Calculated properties

We ran r2SCAN on a V_O–N pair near the Al2O3/In0.5Ga0.5As(110) heterointerface (in amorphous Al2O3, 0.3 Å from interface 1, where Al2O3 meets the top (110) surface of In0.5Ga0.5As) (remark: one site in one model; includes a wider rearrangement of the stack; not checked against measurements) and found that its binding energy of N relative to a free N atom (positive if bound), charge state 0 before and after binding is 5.74 eV, its N binding energy Eb (free-atom reference, EF at the In0.5Ga0.5As VBM, positive = bound) is 5.74 eV, its energy cost of removing the bound N as a free atom with EF at mid-gap of In0.5Ga0.5As is 5.74 eV and its N removal energy referenced to the free atom at EF = Ev + Eg of In0.5Ga0.5As (positive if bound) is 5.74 eV.
We ran r2SCAN+rVV10 on the band of the symmetric C-H stretch of CH3 bonded to C (one mode per cell) at the reacting site after the step Si-H* + Ru(EtCp)(dmpd) → Si-Ru(EtCp)* + Hdmpd (dmpd = 2,4-dimethylpentadienyl) on H-terminated Si(100)-(2×1) (one H per dimer atom) (A_cell = 1.2 nm²) (remark: the product may have lower forms) and found that its avg. bond length (stretching bonds) is 1.094 Å and its Cartesian interatomic force constant along the bond is 29.7 eV/Å².
We ran PBEsol on the band of the skeletal bend at N bonded to two C and two Ru (mixed with the rock of CH3 bonded to N; symmetric Ru-N stretch of N bonded to two C and two Ru; the highest in wavenumber of 3 such; one mode per cell) at the reacting site before the step NMe2* → MeN=CH2* + H* (earlier: NMe2 is adsorbed alone) on clean Ru(0001) surface (A_cell = 1.0 nm²) (remark: not checked against measurements) and found that its out-of-plane IR intensity per cell is 0.2 km/mol.
When one Ar atom captured by the Ir monovacancy in tetragonal iridium oxide (IrO2) in P42/mnm (Ar coordinated by 6 O) is calculated with r2SCAN (remark: rough, from a coarse k-mesh), the V_rel is 9.8 Å^3.
We ran LAK on r2SCAN geometries on a Ga atom (neighbours O at 1.82, 1.85 and 1.88 Å; nearest metal Ga at 2.91 Å; 1.63 Å from the defect) with the most spin in its sphere at an O vacancy (charge +1; the missing O was bonded to 3 Ga; nearest metals Ga at 1.6 Å, Ga at 2.1 Å, Ga at 2.2 Å, Ga at 3.1 Å and Zn at 3.3 Å) in amorphous Ga-Zn oxide (Ga:Zn = 2:1) (remark: a learned potential made the glass; this form is never the stable one in HSE06) and found that its s-channel spin population in the atom's projector augmented-wave sphere is 0.115 electrons, its p-electron spin moment of the atom within its PAW sphere is 0.120 electrons and its d contribution to the atomic spin moment inside the PAW sphere is 0.003 electrons.
We ran HSE06 on B on C's site next to a vacancy of Si in 4H-SiC in P63mc (on the hexagonal site of Si and the quasi-cubic site of C, net spin 1 μB at charge 0 and 2 μB at charge -1, in a metastable form at charge 0) (remark: the same atoms are lower as another defect; may be a broken-symmetry spin state; from an extrapolated curve; such barriers missed their lab check, and real ones can be far lower) and found that its classical barrier to hole trapping by the defect in charge state -1, from configuration-coordinate curves is 0.78 eV.
When an O atom (bonded to 2 Al at 1.77 to 1.78 Å and 1 Hf at 2.04 Å; 3.7 Å from the defect's centre; 1.0 Å into the amorphous Al2O3 from the interface) at interstitial H (charge +1; 0.7 Å into the amorphous HfO2 from the interface) in a stack of a-HfO2 on a-Al2O3 is calculated with PBEsol ΔSCF on HSE06 geometries (remark: atoms' shifts narrowly missed their lab check; one small model of the interface; includes a wider rearrangement of the stack), the change in the same atom's O 1s binding energy on introducing the defect is 0.09 eV, the initial-state part of the defect-induced O 1s BE shift (same atom, with vs. without the defect) is 0.09 eV and the final-state relaxation contribution to the O 1s BE shift vs. the same atom with no defect is 0.00 eV.
When a Zn atom (bonded to 4 O; 2.30 Å from the defect) at interstitial H (charge -1; as a hydroxyl; nearest metals Zn at 2.3 Å, In at 2.5 Å, Zn at 2.5 Å, Zn at 2.7 Å and In at 3.0 Å) in amorphous In-Zn oxide (In:Zn = 1:1) is calculated with LAK on r2SCAN geometries (remark: such values missed their lab check; a learned potential made the glass; it may ionize in a larger cell; metals trap two of the electrons, and in HSE06 such forms are almost never as stable as charge +1; includes a lasting rearrangement of the glass), the ⁶⁷Zn quadrupole coupling constant (C_Q) is -23.2 MHz.
When gaseous AlCl3(PMe3) (name: trichloro(trimethylphosphine)aluminium) is calculated with G0W0@ωB97X-D3(BJ)//ωB97X-D3(BJ) (remark: not checked against measurements), the binding energy of occupied level 8, counted from the highest, with levels of like energy grouped is 14.7 eV, the binding energy of occupied level 9, counted from the highest, with levels of like energy grouped is 14.9 eV, the binding energy of occupied level 10, counted from the highest, with levels of like energy grouped is 15.4 eV, the binding energy of occupied level 11, counted from the highest, with levels of like energy grouped is 16.1 eV, the binding energy of occupied level 12, counted from the highest, with levels of like energy grouped is 16.5 eV and the binding energy of occupied level 13, counted from the highest, with levels of like energy grouped is 19.1 eV.
We ran r2SCAN+rVV10 on a freestanding HfO2 thin film with (111) orientation and 5 cation layers derived from the R3 bulk structure (indexed on a 5.1 × 5.1 × 5.1 Å cell, with 2 × (O replaced by 2 F) on each face per 44 Å² cell, faces named by its polarization as cut) (remark: not checked against measurements; the film left that phase as it relaxed, and what it became depends on the search) and found that its surface excess energy per unit area, averaged over the top and bottom surfaces and referenced to the crystal and free HF and H2O at 0 K is -0.399 J/m2, its energy with respect to the bulk monoclinic (P21/c) phase and isolated HF and H2O molecules at 0 K is 79.3 meV per cation and its vacuum level difference between the polar faces (positive minus negative) is 0.00 eV.
When cation-codoped polar orthorhombic Hf0.5Zr0.5O2 containing Al (3.12% of cation sites) and P (3.12% of cation sites) (fully relaxed (zero stress), one Hf15Zr15AlPO64 SQS realization, single ferroelectric domain, Voigt axes 1 ∥ long lattice vector and 3 ∥ P counted from fluorite) is calculated with LDA (remark: not checked against measurements), the elastic stiffness C44 is 77 GPa, the elastic stiffness C55 is 72 GPa and the elastic stiffness C66 is 106 GPa.
When the reaction H2O(g) → O(surface) + H2(g) on ZrN(100) slab, initially bare, with O surface coverage of 2.4 atoms per square nanometre (A = 0.84 nm² per surface cell) is calculated with r2SCAN+rVV10 (remark: not checked against measurements; a rebuilt layer, which a real surface needn't reach), the coverage-averaged reaction energy, 0 → this coverage is -1.19 eV.
We ran binary-encounter-Bethe (BEB) theory on G0W0 levels//ωB97X-D3(BJ) on gaseous W(CF3)Cl5 (name: pentachloro(trifluoromethyl)tungsten) (remark: not checked against measurements) and found that its peak total electron-impact ionisation cross-section is 25.8 Å² and its incident electron energy at maximum ionization cross section is 80 eV.
When the gas-phase reaction MoClF3 + HF → MoF4 + HCl is calculated with CCSD(T)//ωB97X-D3(BJ) (remark: the same calculation in ωB97M-V missed its lab check on transition metals' reaction enthalpies), the ΔHr(T = 298 K) is 20.6 kJ/mol.
We ran rev-vdW-DF2 on a parallel bilayer of GaS in AbbA BccB stacking (at -4% biaxial strain, sites lettered from the bottom, anions in capitals) (remark: not checked against measurements) and found that its VB edge position relative to E_vac on the upper side is -6.410 eV and its CBM vs. vacuum (top surface) is -4.008 eV.
When H interstitial in amorphous In-Si-O (In:Si = 5:1) (Fermi energy at EC, chemical potential set by ½H2) is calculated with DD-PBE0 (remark: a learned potential made the glass; not checked against measurements), the standard deviation of the defect formation energy across sites (q = +1) is 0.29 eV and the standard deviation of E_form across sites for q = -1 (only the hydride included at q = -1) is 0.23 eV.